Computed values

AgSn5As4 (I4/mmm), 119Sn Mössbauer spectrum by r²SCAN -> average isomer shift relative to CaSnO3 or SnO2 2.57 mm/s
Mg5ZnGa6 (Immm) by r²SCAN -> real part of the dielectric function at 633 nm -23, imaginary permittivity ε″ at 633 nm 24
MgHfNi2Bi2 (I-42d) by r²SCAN -> mh (∥ ab) 0.32 m_0, hole effective mass along the c axis 0.13 m_0
Th2TaNbN6 (P2_1/c) by r²SCAN -> Vzz(Th) -30.3 ×10²¹ V/m², EFG asymmetry parameter η at the Th site 0.43, absolute value of the nuclear quadrupole coupling constant of thorium 2276 MHz, position of the highest-frequency peak in the thorium NQR spectrum 660 MHz, Vzz(Ta) 7.96 ×10²¹ V/m², EFG asymmetry parameter η at the Ta site 0.84
K3BiPu3Se8 (R-3m) by r2SCAN+rVV10 -> volume 31.2 Å³ per atom
low-temperature Cu7PS6 by r2SCAN shifted to the HSE06 gap -> α_dir(589 nm) 0.060 per μm, η_max of an ideal 0.5 μm thick solar cell (direct transitions only) 11.3 %
Ba3In2WO9 (Immm) by r2SCAN shifted to the HSE06 gap -> static index of refraction (electronic only) 2.07, electronic dielectric constant 4.30, refractive index n (λ = 589 nm) 2.13, optical anisotropy Δn in the long-wavelength limit 0.006, birefringence value (Δn) at λ = 589 nm 0.007, Abbe coefficient 28
NiCoV4O12 (P1) by r2SCAN+U -> nickel 3d occupation number per atom 8.1, centre of gravity of the occupied Ni 3d states with respect to the top of the valence band -2.79 eV, cobalt 3d occupation number per atom 7.1, centre of gravity of the occupied Co 3d states with respect to the top of the valence band -2.45 eV, vanadium 3d occupation number per atom 2.9, centre of gravity of the occupied V 3d states with respect to the top of the valence band -3.93 eV
NbMnCo4 (F-43m) by r²SCAN (remark: metallic, and in good metals electrons carry most of the heat) -> κe at 300 K (Wiedemann–Franz, PBEsol) 19 W/mK, K/G 2.48, speed of longitudinal sound waves 5.80 km s⁻¹, sound velocity vT (shear mode) 2.97 km s⁻¹, mean acoustic wave velocity 3.33 km s⁻¹, Debye characteristic temperature 428 K, theoretical minimum κL 1.2 W/mK
KLi3U4S12 (Im-3) by HSE06 -> calculated smallest direct band-gap energy Eg,dir 2.24 eV
C6H6N4O2 (P-1) by r2SCAN+rVV10 -> C11 46.9 GPa, C12 5.0 GPa, C13 23.9 GPa, C22 54.8 GPa, C23 12.6 GPa, C33 29.8 GPa
CaCuAg2Al2 (Cmmm) by r²SCAN -> g(EF) 0.32 per eV per atom
Hf5Sb (C2/m) by r²SCAN -> resistivity–mean free path product along the worst axis 25.2 ×10⁻¹⁶ Ω m²
SrTiRuO6 (P2) by r²SCAN -> g(EF) 0.21 per eV per atom
CaAgSb (P6_3/mmc) by r2SCAN+rVV10 -> perceptual lightness L* 78, CIELAB red-green coordinate a* -2, b* -3, chroma (C*ab) 4
V2Si2O7 (Fd-3m) by HSE06 -> calculated bandgap 3.64 eV
LaNi4Sn6 (Fmm2) by r²SCAN -> interband imaginary permittivity ε″ at 0.5 eV 100, interband imaginary permittivity ε″ at 0.75 eV 62, interband imaginary permittivity ε″ at 1 eV 35, interband imaginary permittivity ε″ at 1.25 eV 24, interband imaginary permittivity ε″ at 1.5 eV 21, interband imaginary permittivity ε″ at 2 eV 21
Sc4AuC2As (P-6m2) by r²SCAN -> EF-referenced center of mass of the occupied As 4s partial DOS -10.69 eV, arsenic 4p occupation number per atom 3.9, EF-referenced center of mass of the occupied As 4p partial DOS -2.64 eV
La3Ni3Bi4 (I-43d) by r²SCAN -> calculated band gap with SOC 0.00 eV
C7H4CuNS2 (I-4) by r2SCAN+rVV10 -> nitrogen 2p occupation number per atom 3.7, centre of gravity of the occupied N 2p states with respect to the top of the valence band -5.96 eV, hydrogen 1s occupation number per atom 0.7, centre of gravity of the occupied H 1s states with respect to the top of the valence band -6.82 eV, copper 3d occupation number per atom 9.7, centre of gravity of the occupied Cu 3d states with respect to the top of the valence band -1.63 eV
MnSb4O12 (P1) by r2SCAN+U -> energy separation to the next valence band of the same spin 0.00 eV
C10H14CoN8O2 (P-1) by r2SCAN+rVV10 shifted to the HSE06 gap -> static index of refraction (electronic only) 1.64, electronic dielectric constant 2.69, refractive index n (λ = 589 nm) 1.66, optical anisotropy Δn in the long-wavelength limit 0.248, birefringence value (Δn) at λ = 589 nm 0.264, Abbe coefficient 49
Zr6WTe2 (P-62m) by r²SCAN -> magnetic polarization J 0.073 T, spin polarisation at the Fermi level 37 %
erniggliite (Tl2SnAs2S6) by r2SCAN+rVV10 -> arsenic 4s occupation number per atom 1.7, centre of gravity of the occupied As 4s states with respect to the top of the valence band -10.61 eV, arsenic 4p occupation number per atom 2.8, sulfur 3p occupation number per atom 4.5, centre of gravity of the occupied S 3p states with respect to the top of the valence band -2.35 eV
Mg2Pd3Si2 (R3m) by r²SCAN -> average atomic basin volume of magnesium from Bader analysis 5.5 Å³, average atomic basin volume of palladium from Bader analysis 20.6 Å³, average atomic basin volume of silicon from Bader analysis 18.3 Å³
NbV5Rh2 (P-4m2) by r²SCAN -> interband imaginary permittivity ε″ at 3 eV 17, interband imaginary permittivity ε″ at 5 eV 11
Ba3Ta2S8 (P2/m) by r2SCAN+SOC -> SOC-induced valence-band spin splitting 0.00 meV, linear-in-k valence-band spin-splitting parameter 0.00 eV Å, spin-splitting energy ΔE (CB) 0.00 meV, spin-splitting strength α in the conduction band 0.00 eV Å
Y6Ru5Cu (Cmmm) by r²SCAN -> C11 173 GPa, C12 92.1 GPa, C13 67.6 GPa, C22 171 GPa, C23 70.8 GPa, C33 191 GPa
CaAl3Si (I4mm) by r²SCAN -> average atomic basin volume of calcium from Bader analysis 14.7 Å³, average atomic basin volume of aluminum from Bader analysis 17.0 Å³, average atomic basin volume of silicon from Bader analysis 34.4 Å³
Mg3ZnIn (C2/m) by r²SCAN -> interband imaginary permittivity ε″ at 0.5 eV 105, interband imaginary permittivity ε″ at 0.75 eV 81, interband imaginary permittivity ε″ at 1 eV 68, interband imaginary permittivity ε″ at 1.25 eV 45, interband imaginary permittivity ε″ at 1.5 eV 32, interband imaginary permittivity ε″ at 2 eV 18
PZT 50/50 (R3) by r²SCAN -> calculated smallest direct band-gap energy Eg,dir 3.10 eV, calculated band gap with SOC 2.98 eV
CaYCuTe3 (P2_1/m) by r2SCAN+SOC -> SOC-induced valence-band spin splitting 0.00 meV, linear-in-k valence-band spin-splitting parameter 0.00 eV Å, spin-splitting energy ΔE (CB) 0.00 meV, spin-splitting strength α in the conduction band 0.00 eV Å